Q: What does RPBE//r2SCAN+rVV10 give for the etch step (*Ge)2(*GeH)GeH + HBr(g) → (*Ge)2(*GeH)GeBr + H2(g) (HBr replacing H) on Ge(100)-(2×1), with one H on each dimer atom (1.28 nm² cell) (remark: not checked against measurements)?
A: The adsorption energy before reaction (negative if bound) is 0.18 eV, the reaction energy (from the separated reactants to the separated products) is -0.72 eV, the reaction energy (from the separated reactants to the adsorbed products, before desorption) is -0.59 eV and the desorption energy of the gaseous product is -0.13 eV.

Q: What does r2SCAN+rVV10//rev-vdW-DF2 give for HCOOH(ads) → COOH(ads) + H(ads) on Mo(110) at a F precoverage of 7.1 nm⁻² (A = 1.12 nm²) (remark: the same calculation in rev-vdW-DF2 missed its lab check on clean surfaces' barriers; the barrier may be too high, as the path starts above the reactants' lowest state; the layer rearranges into a higher form than its reference, and a lower one may exist; any barrier to entering the layer is left out)?
A: The energy of the transition state relative to the gas-phase reactant is -1.39 eV.

Task: estimate the optB88-vdW//r2SCAN+rVV10 result for ZrCl4 adsorbed on a full inhibitor layer of (dimethylamino)trimethylsilane (bound by SiMe3(NMe2) → SiC5H14N* + ½ H2; 2.0 per nm²), less one molecule per cell, on bare tungsten(110) (supercell area of 1.48 nm²) (remark: not checked against measurements).
Answer: molecular adsorption energy (negative if bound) -3.62 eV

Q: What does r2SCAN ΔSCF give for As on Si's site next to Pt on Si's site in diamond cubic Si (Fd-3m) (charge +1, atom: Si with 3 Si at 2.34 to 2.36 Å and 1 As at 2.40 Å, 2.4 Å from the defect) (remark: such values missed their lab check; one k-point can split like atoms by about 0.3 eV; the frozen core may make Si's shifts 10 to 20% too large)?
A: The core-level Si 2p binding-energy shift (relative to the perfect crystal) is 0.61 eV, the initial-state part of the Si 2p shift (relative to the perfect crystal) is 0.65 eV and the final-state (screening) part of the Si 2p shift (relative to the perfect crystal) is -0.04 eV.

Task: estimate the ωB97M-V/SMD//B3LYP-D4 result for TS3 for Si–N cleavage in SiF3-NH2 (Si3N4 cluster model) by HF2⁻ in water (3 further explicit waters, etchant at 1 mol/L, associative path; at this point: Si-O forms).
Answer: Si-N Wiberg bond order (bond to the leaving group) 0.50, intrinsic atomic orbital charge on the central Si 2.06 e, intrinsic atomic orbital charge on the leaving N -0.80 e and Si-O Wiberg bond order (forming bond) 0.05

Q: What does r2SCAN+rVV10 give for one N2 molecule in amorphous sp²-bonded BN (at one cell's bottleneck, in a ring of 9 B and 9 N atoms, centred 2.13 Å from the nearest atom of the undisturbed glass, closest contact N to N 2.48 Å, at the transition state) (remark: the glass is a bond-switching model; for the intact gas, which may also react with the glass)?
A: The Bader charge of the molecule is -0.05 e, the bond length in the molecule is 1.111 Å, the largest displacement of an atom of the glass is 0.37 Å and the strain energy of the glass is 0.53 eV.

Task: estimate the ωB97M-V//r2SCAN+rVV10 result for the reaction Al(C2H5)* + 2 F* → Al vacancy + AlF2(C2H5)(g) at a top Al atom (originally bonded to 2 O and 2 F) on amorphous Al2O3 with 7.2 F/nm² (cell area 1.11 nm²) (remark: not checked against measurements; one patch of a glass that a learned potential made; the surface is metastable, as it has a lower form).
Answer: desorption energy of the etch product 3.09 eV

Q: What does CCSD(T)//ωB97X-D3(BJ) give for the electron-attachment-induced cleavage of vapor-phase SiH2Cl2 into neutral SiH2Cl and the atomic chlorine anion (remark: not checked against measurements)?
A: The thermochemical threshold energy at 0 K is 1.19 eV.

Q: What does r2SCAN with semicore states give for a Zn atom (bonded to 4 O at 1.91 to 2.03 Å) in a-In-Zn-O (cation ratio In:Zn = 5:1) (sample 1, generated by quenching, no defect introduced) (remark: such values missed their lab check; a learned potential made the glass)?
A: The quadrupole coupling C_Q of ⁶⁷Zn is 20.0 MHz.

Q: What does PBEsol (partly with r2SCAN force constants) + T-matrix and Boltzmann transport give for zinc-site boron in ZnSe (charge +1, no free-carrier scattering, 1e20 defects/cm³, 300 K, relaxation-time approximation) (remark: the same calculation in r2SCAN missed its lab check on dopants that give free carriers; the defect's scattering is probably a little low)?
A: The phonon frequency (below which 50% of the heat is carried) is 1.1 THz and the phonon mean free path (below which 50% of the heat is carried) is 210 nm.

Task: estimate the vdW-DF2 result for (benzene)(1,3-cyclohexadiene)ruthenium adsorbed on Ru(0001), with a quarter layer of O in hcp hollows (2×2) (molecularly adsorbed at 0.99 per nm²) (remark: not checked against measurements).
Answer: adsorption energy (negative if bound) -0.86 eV

Q: What does rev-vdW-DF2 on r2SCAN+rVV10 geometries give for the reaction Si-N + H2S → Si-SH + H-N of one molecule with one Si-N bond in non-crystalline SiCN hydrogenated to 39 at.% H (cell formula Si36N22C28H54) (single site selected for low TS energy: bond length 1.77 Å, attacked Si bound to 2 N and 2 C, leaving N bound to 1 H and 2 Si at 116° and 118° to the breaking bond) (remark: the same calculation in r2SCAN+rVV10 missed its lab check on reaction energies; the glass is a bond-switching model; the attacked bond doesn't fully break)?
A: The reaction energy (from the free gas and the empty glass, negative if favourable) is -0.33 eV.

Q: What does r2SCAN+rVV10 give for cubic zinc-blende AlN with 41.7% of the cations substituted by Gd (stress-free, Al28Gd20N48 SQS supercell, one configuration)?
A: The effective coordination number of Al is 3.9, the mean bond length of Al is 1.926 Å, the effective coordination number of Gd is 4.0, the mean bond length of Gd is 2.272 Å, the effective coordination number of N is 3.2 and the mean bond length of N is 1.987 Å.

Q: What does r2SCAN meta-GGA give for an In atom (bonded to 5 O; 2.57 Å from the defect) at interstitial H (charge -1; as H on metal; nearest metals In at 1.7 Å, Ga at 2.4 Å, In at 2.6 Å, In at 3.1 Å and In at 3.2 Å) in amorphous InGaZnO4 (remark: not checked against measurements; a learned potential made the glass; usually not the lowest form at this charge; without the cell's charged background, about 0.2 eV higher per unit of positive charge; with the core hole its sign may differ)?
A: The initial-state In 1s binding-energy shift (relative to its element's mean in the defect-free film) is -0.01 eV and the initial-state In 1s binding-energy shift (relative to the same atom without the defect) is -0.17 eV.

Q: What does r2SCAN ΔSCF give for sulfur on the oxygen site (S_{O}) in MgO (charge 0, atom: O with 6 Mg at 1.97 to 2.13 Å, 4.2 Å from the defect) (remark: such values missed their lab check)?
A: The core-level O 1s binding-energy shift (relative to the perfect crystal) is 0.17 eV, the initial-state part of the O 1s shift (relative to the perfect crystal) is 0.13 eV and the final-state (screening) part of the O 1s shift (relative to the perfect crystal) is 0.04 eV.

Q: What does PBE0-D3(BJ) give for gaseous Mn(nacnac)2 (nacnac: N,N'-dimethyl-2,4-pentanediiminato)?
A: The Mn-N distance (centre to ligand) is 2.069 Å, the intrinsic atomic orbital charge on the central Mn is 1.31 e and the Bader charge on the central Mn is 1.41 e.

Task: estimate the HSE06 hybrid DFT result for oxygen-vacancy–fluorine complex near the interface of an amorphous Al2O3 film on amorphous In3GaZn2O8 (0.4 Å into the a-Al2O3 from interface 2) (remark: one site in one model; includes a wider rearrangement of the stack; not checked against measurements).
Answer: binding energy (positive if bound) relative to a free F atom (charge +1 before and after) 6.34 eV

Q: What does harmonic transition-state theory on r2SCAN+rVV10//rev-vdW-DF2 give for the surface reaction Ti(NH2)Br2(ads) + H(ads) → Ti(NH2)Br(ads) + HBr(ads) on N/Ti-terminated TiN(100) (remark: the same calculation in rev-vdW-DF2 missed its lab check on barriers; the saddle is only one stage's, and another may be higher; freeing the products takes more than this barrier; DFT didn't follow the whole path; a reactant or product has no intact minimum)?
A: The log10 of the forward rate constant in s⁻¹ (200 °C, per site at unit coverages) is -11.0, the log10 of the forward rate constant in s⁻¹ (300 °C, per site at unit coverages) is -6.8 and the log10 of the forward rate constant in s⁻¹ (400 °C, per site at unit coverages) is -3.9.

Task: estimate the ωB97M-V//PBE0-D3(BJ) result for the gas-phase reaction AlH2I → AlH + HI (remark: not checked against measurements).
Answer: reaction enthalpy at 298 K 256.1 kJ/mol, Gibbs energy of reaction at 298 K and 1 bar 220 kJ/mol, Gibbs energy of reaction at 500 K and 1 bar 195 kJ/mol and Gibbs energy of reaction at 700 K and 1 bar 171 kJ/mol

Task: estimate the HSE06 hybrid DFT result for an N vacancy with added O near the interface of Al2O3 on GaN(0001) (1.5 Å into the GaN from interface 1, the Ga face, (0001), of GaN against Al2O3) (remark: one site in one model; shallow levels aren't counted).
Answer: stable charge across the gap of GaN 1 e

Q: What does transition-state theory on r2SCAN on r2SCAN+rVV10 geometries give for one Xe atom in a-C:H with a hydrogen content of 36 at.% (simulation cell C96H54) (remark: not checked against measurements; the glass is a bond-switching model; uncertain by an order of magnitude or more; a real film may be far more permeable; in some cells the gas is partly an ion, which semilocal DFT favours)?
A: The log10 of the permeability in mol/(m s Pa) (dilute gas, 25 °C, median over 5 cells) is -93.7, the log10 of the permeability in mol/(m s Pa) (dilute gas, 200 °C, median over 5 cells) is -64.4 and the log10 of the permeability in mol/(m s Pa) (dilute gas, 400 °C, median over 5 cells) is -49.5.

Task: estimate the rev-vdW-DF2 result for the reaction Ti(N(CH3)2)3Cp(g) + 3 Al(C2H5)3(g) → Al3Ti(s) + 3 CH3NCH2(g) + 23/2 C2H4(g) + 7/2 H2(g) (remark: this method missed its lab check, putting depositions too far uphill).
Answer: electronic reaction energy 12.20 eV, reaction free energy with each gas at 1 bar (200 °C) 1.53 eV, reaction free energy with each gas at 1 bar (300 °C) -0.40 eV and reaction free energy with each gas at 1 bar (400 °C) -2.30 eV

Q: What does r2SCAN molecular dynamics give for one impact of a neutral 25 eV Ar atom on clean (100) surface of Si0.5Ge0.5 with a p(2×2) arrangement of buckled dimers (incidence along the surface normal, impact parameter 0.68 Å with respect to Ge at 4.4 Å depth and 1.25 Å with respect to Si at 5.8 Å depth, surface temperature 0 K, depth counted downward from the top host atom) (remark: one trajectory, not a mean)?
A: The distance from the projectile to its nearest atom (at 425.2 fs) is 4.07 Å.

Task: estimate the ωB97M-V/SMD//B3LYP-D4 result for the aqueous cleavage of the Si-O bond of Si(OH)2-O in the ring Si(OH)2O(SiH2O) (a cluster model of strained SiO2) by acid hydrolysis with H3O⁺ (3 additional explicit water molecules, 1 M etchant, associative mechanism) (remark: this method missed its lab check; probably too high, as the hydronium must stay beside the bond).
Answer: gas-phase electronic part of the Gibbs energy barrier at 25 °C -38.8 kJ/mol, continuum solvation part of the Gibbs energy barrier at 25 °C 20.0 kJ/mol, zero-point part of the Gibbs energy barrier at 25 °C 8.1 kJ/mol, thermal enthalpy part of the Gibbs energy barrier at 25 °C -6.8 kJ/mol and entropic (-TΔS) part of the Gibbs energy barrier at 25 °C 67.2 kJ/mol

Q: What does a collision-limit estimate on ωB97M(2)//PBE0-D3(BJ) with Lindemann falloff give for the gas-phase reaction CuF → Cu + F (remark: not checked against measurements)?
A: The log10 of an upper bound on the rate constant in s⁻¹ (300 °C, in 100 Pa of N2) is -30.1.

Task: estimate the PBEsol ΔSCF on r2SCAN+rVV10 geometries result for a surface Al atom (bonded to 6 Ru and 4 Al, and to Ta of the adsorbate; level with the adsorbate-free surface's top heavy atom; one of 2 alike) beside reacted TaCl5 (split into Cl4Ta (on Al and Ru) and Cl (on Al and Ru)) on bare RuAl(110) surface (adsorbed at an areal density of 1.00/nm²) (remark: its lab check passed, but had no case like this; its calibration, in a metal, may not carry over; other products may be lower).
Answer: core-level Al 2p3/2 binding energy (from the Fermi level, calibrated to one measured line) 71.98 eV

Q: What does LAK on r2SCAN geometries give for an O atom (neighbours Ga at 1.89 Å (which has 5 O), Ga at 2.00 Å (6 O), In at 2.12 Å (4 O), Ga at 2.25 Å (6 O); 4.35 Å from the defect) at an O vacancy holding one H (charge 0; as H on metal; the missing O was bonded to 3 Ga; nearest metals Ga at 1.8 Å, Ga at 1.9 Å, Ga at 2.2 Å, Ga at 3.3 Å and In at 3.9 Å) in a-In-Ga-O (cation ratio In:Ga = 1:5) (remark: not checked against measurements; a learned potential made the glass; the structure isn't a minimum in HSE06; this form is never the stable one in HSE06)?
A: The isotropic ¹⁷O hyperfine coupling is -88.0 MHz, the principal ¹⁷O hyperfine value (smallest in size) is -71.0 MHz, the principal ¹⁷O hyperfine value (middle in size) is -71.0 MHz and the principal ¹⁷O hyperfine value (largest in size) is -123 MHz.

Task: estimate the PBE0-D3(BJ)/SMD//B3LYP-D4 result for H3O⁺-mediated Si–O bond hydrolysis in Si(OH)2F–OSiH3 (SiO2 cluster model) in aqueous solution (6 additional explicit water molecules, 1 M etchant, associative mechanism) (remark: this method missed its lab check; probably too high, as the hydronium must stay beside the bond).
Answer: Gibbs energy of the reactant complex relative to the separated reactants (25 °C) 12.9 kJ/mol, Gibbs energy of the first transition state relative to the separated reactants (Si-O forms, 25 °C) 56.1 kJ/mol, Gibbs energy of the first intermediate relative to the separated reactants (adduct, 25 °C) 39.9 kJ/mol, Gibbs energy of the second intermediate relative to the separated reactants (adduct, 25 °C) 62.3 kJ/mol, Gibbs energy of the third intermediate relative to the separated reactants (adduct, 25 °C) 64.6 kJ/mol and Gibbs energy of the fourth transition state relative to the separated reactants (Si-O breaks, 25 °C) 66.2 kJ/mol

Q: What does ωB97M-V//ωB97X-D3(BJ) give for the gas-phase dissociative electron attachment e⁻ + ZrOBr2 → ZrOBr + Br⁻ (remark: not checked against measurements)?
A: The thermochemical threshold energy at 0 K is 1.16 eV.

Q: What does DFT-LDA give for an antiparallel PtSe2 homobilayer switching from AbC AcB to AbC BaC stacking by interlayer sliding (under a normal load of 4 GPa, stacking sequence read from the bottom, uppercase = anion) (remark: not checked against measurements)?
A: The 2D elastic constant C11 of one layer is 75.3 N/m and the 2D elastic constant C12 of one layer is 20.8 N/m.

Q: What does rev-vdW-DF2 give for solid Mo(C4H7)(C5H5)(CO)2 (C4H7 has SMILES C=C([CH2-])C) (molecular solid in P21/c, primitive cell of 4 formula units, assumed to pack like the corresponding chromium compound) (remark: this method missed its lab check on differences between like compounds; this functional's sublimation energies depend on the pseudopotentials)?
A: The static sublimation energy (no vibrations) is 101.3 kJ/mol, the sublimation enthalpy at 298 K (estimated as the static energy minus 2RT) is 96.3 kJ/mol, the energy to separate the crystal into unrelaxed molecules is 104.2 kJ/mol and the energy change of a free molecule on relaxing from its shape in the crystal is -2.9 kJ/mol.

Task: estimate the DFT (PBEsol) result for Ta on In's site in bixbyite In2O3 (Ia-3) (C2-symmetric In site, charge +2).
Answer: distance from Ta to O (the 4 nearest O) 1.97 Å, stretching force constant between Ta and O (the 4 nearest O) 10.3 eV/Å², distance from Ta to O (the 5th to 6th nearest O) 2.13 Å and stretching force constant between Ta and O (the 5th to 6th nearest O) 3.0 eV/Å²